Calculated properties

a free-standing (110) film of 10 cation layers cut from rock salt (Fm-3m) MgO (2×2 cell, with 1 × (3 O replaced by 2 N) on each face per 50 Å² cell) was studied in r2SCAN+rVV10 (remark: not checked against measurements), where its ⟨M–N⟩ bond length of 6-coordinated surface N atoms equals 2.12 angstrom, its average Bader charge of 6-fold coordinated surface N equals -2.33 e, its ⟨M–O⟩ bond length of 3-coordinated surface O atoms equals 2.04 angstrom, its average Bader charge of 3-fold coordinated surface O equals -1.66 e, its ⟨M–O⟩ bond length of 4-coordinated surface O atoms equals 1.99 angstrom and its average Bader charge of 4-fold coordinated surface O equals -1.64 e.